Simulation summary

Task: estimate the PET-MAD-S 1.6 (machine-learned potential) result for CdMg4O5 (#87).
Answer: shear modulus (Hill average) 104.3 GPa, Young's modulus (Hill average) 255.0 GPa, elastic constant C11 275.8 GPa, elastic constant C12 83.57 GPa, elastic constant C13 96.83 GPa and elastic constant C33 273.2 GPa

Task: estimate the PET-OMat-S (machine-learned potential) result for GeHg2P4Pb (#82).
Answer: shear modulus (Hill average) 26.25 GPa, Young's modulus (Hill average) 68.05 GPa, elastic constant C11 78.32 GPa, elastic constant C12 44.34 GPa, elastic constant C13 44.96 GPa and elastic constant C33 76.22 GPa

Q: What does MACE-MPA-0 (machine-learned potential) give for W2Ru2GeSi7 (P4mm)?
A: The shear modulus (Hill average) is 91.02 GPa, the Young's modulus (Hill average) is 239.3 GPa, the elastic constant C11 is 273.8 GPa, the elastic constant C12 is 192.5 GPa, the elastic constant C13 is 146.1 GPa and the elastic constant C33 is 438.5 GPa.

Q: What does DFT (PBEsol) give for HfZr4 (#71)?
A: The shear modulus (Hill average) is 48.49 GPa, the Young's modulus (Hill average) is 125.5 GPa, the Poisson's ratio (Hill average) is 0.295, the longitudinal speed of sound in a polycrystal is 4.507 km/s, the transverse speed of sound in a polycrystal is 2.432 km/s and the elastic Debye temperature is 288.4 K.

Q: What does MACE-MPA-0 (machine-learned potential) give for InO3Sc (#74)?
A: The shear modulus (Hill average) is 72.58 GPa, the Young's modulus (Hill average) is 187.2 GPa, the Poisson's ratio (Hill average) is 0.290, the longitudinal speed of sound in a polycrystal is 6.713 km/s, the transverse speed of sound in a polycrystal is 3.653 km/s and the elastic Debye temperature is 520.2 K.

Task: estimate the PET-OMat-S (machine-learned potential) result for MoN2Ti3 (#44).
Answer: shear modulus (Hill average) 77.53 GPa, Young's modulus (Hill average) 203.4 GPa, Poisson's ratio (Hill average) 0.312, longitudinal speed of sound in a polycrystal 6.916 km/s, transverse speed of sound in a polycrystal 3.618 km/s and elastic Debye temperature 519.1 K

Q: What does PET-OMat-S (machine-learned potential) give for ScRh2Ni (P4/mmm)?
A: The shear modulus (Hill average) is 68.02 GPa, the Young's modulus (Hill average) is 178.8 GPa, the elastic constant C11 is 219.9 GPa, the elastic constant C12 is 119.5 GPa, the elastic constant C13 is 140.9 GPa and the elastic constant C33 is 200.5 GPa.

Task: estimate the MACE-MPA-0 (machine-learned potential) result for Co3Ga3Mn3Nb2Ta (#44).
Answer: shear modulus (Hill average) 84.15 GPa, Young's modulus (Hill average) 219.2 GPa, highest zone-centre vibration of the computed cell 267.2 cm⁻¹, energy of mixing from TaMnCoGa and NbMnCoGa in the F-43m structure -0.741 meV/atom, Poisson's ratio (Hill average) 0.302 and longitudinal speed of sound in a polycrystal 5.603 km/s